ReTiS3Se in P3m1 was studied in r²SCAN+D3(BJ), where its formation enthalpy equals -0.89 eV atom⁻¹.

VZrC2 in P6_3/mmc was studied in MACE-MPA-0 (machine-learned potential) (remark: doubtful: it relaxed to a cell whose proportions differ from the given one's by over 8%), where its formation enthalpy equals -0.59 eV atom⁻¹.

Ni2PtSi2 in P4/mbm was studied in GGA-PBEsol, where its formation enthalpy equals -0.58 eV atom⁻¹.

Within GGA-PBEsol, NaLaBi2O6 in R3 is found to have a formation enthalpy of -1.75 eV atom⁻¹.

Within LDA, AlCdSbSe in R3m is found to have a formation enthalpy of -0.38 eV atom⁻¹.

Within mBEEF, WAlLuO6 in P312 is found to have a formation enthalpy of -3.04 eV atom⁻¹.

Within GGA-PBEsol, MoNbTaSi6 in P2 is found to have a formation enthalpy of -0.60 eV atom⁻¹.

GaAu2LuS4 in I-4 was studied in r²SCAN, where its formation enthalpy equals -0.82 eV atom⁻¹.

Within LDA, Ir3CoW2 in R-3m (remark: not the ground state; doubtful: it includes the strain energy of another functional's geometry) is found to have a formation enthalpy of 0.14 eV atom⁻¹.

Within r²SCAN, ZrGe in P63/mmc is found to have a formation enthalpy of -0.84 eV atom⁻¹.

Within r²SCAN, CsF3 in R-3m is found to have a formation enthalpy of -1.61 eV atom⁻¹.

ordered Mg0.8Zn0.2S in R-3m was studied in GGA-PBEsol, where its formation enthalpy equals -1.30 eV atom⁻¹.

AlNbO4 (aluminum niobate) in F-43m was studied in HSE06, where its formation enthalpy equals -2.90 eV atom⁻¹.

Within r²SCAN-L, PtTiZr in P4/nmm is found to have a formation enthalpy of -0.69 eV atom⁻¹.

La2Au in Fm-3m was studied in HSE06, where its formation enthalpy equals -0.40 eV atom⁻¹.

Within HSE06, La2Al in C2/c (remark: doubtful: it includes the strain energy of another functional's geometry) is found to have a formation enthalpy of -0.23 eV atom⁻¹.